Calculated properties

Formula, Space group, Theory, Result, experiment
Ca₃Ga₂O₆, I4/mmm, "derived from HSE06, and from the Bethe-Salpeter equation (on r2SCAN's bands, from G0W0's gap), with any spin-orbit correction", first bright exciton energy with spin-orbit correction 4.42 eV, -
β-ZrSi, Cmcm, r²SCAN, formation energy -1.0 eV/atom, ZrSi (orthorhombic): formation enthalpy = -35.4 kcal/mol
CaPt4In6, I-42m, "Ziman's formula (on r2SCAN's electron-phonon coupling, with PBEsol's spin-orbit correction)", "d ln ρe-ph/dT at room temperature (r2SCAN, SOC-corrected where applicable) 0.346 % per K", -
NaTaS₅, P2₁/c, r2SCANh, computed minimum direct band gap 2.29 eV; computed band gap with SOC 2.24 eV; density ρ 3.95 g/cc; E_hull (compound itself excluded from the hull) 5 meV per atom, -
Ca2CoTeO6, P21/c, r2SCAN+U, shear modulus G 67 GPa; E 176 GPa, -
Fe₂Ni₃, I4/mmm, r²SCAN, "Ep,mid/Ep,max of the three principal plasma energies 1; solar absorptance of a flat surface 33 %; luminous transmittance in daylight (10 nm film) 17 %; quasi-static Q_LSPR (−ε1/ε2) at 633 nm 0.14; optical reflectivity at a wavelength of 633 nm 61 %; polarization-dependent reflectance difference (633 nm) 0 points", -
(101̄0)-oriented Hf₆CN₂ surface, P3̄1m, r²SCAN, surface energy 2.2 J m⁻², -
TbTiO₃F, P2₁/c, HSEsol, formation energy -3.7 eV/atom, -
CrTiNbO₆, P4₂nm, r2SCAN+U, computed minimum direct band gap 2.19 eV, -
LaCu₃Al₂, Cmmm, r²SCAN, shear modulus G 55 GPa; E 139 GPa, -
Sc₅SbSe₄, Immm, "the Boltzmann equation for a metal (r2SCAN, scaled by Ziman's formula, with PBEsol's spin-orbit correction)", "phonon-limited resistivity at 77 K from the Ziman formula (r2SCAN, including any spin-orbit correction) 10.96 μΩ·cm", -
Sr₂Cu₅Al₅, Amm2, r²SCAN, net spin moment 0.0 μB/atom, -